Calculations on Nb$_2$TiSb [#131] with r2SCAN yield an incompressibility of 161 GPa.

With r2SCAN, we obtain for Y2Mo2Ge2C [C2/m] an incompressibility of 137 GPa.

Calculations on HfNiSrS$_3$ [#11] with r2SCAN yield an incompressibility of 77 GPa.

With r2SCAN+rVV10, we obtain for C$_{20}$H$_{17}$NO$_8$S$_2$ [#1] an incompressibility of 11 GPa.